DFT results

- ZnMnAl4Se8 in C2: r2SCAN meta-GGA electron density-of-states effective mass 0.30 m₀, effective density of states for electrons at T = 300 K 4.1e+18 cm^-3, splitting between the lowest CB and the next like-spin CB 0.13 eV, effective mass (holes) 4.8 m₀, hole DOS mass m$_{dh}$ 5.5 m₀, N$_v$ at 300 K 3.2e+20 cm^-3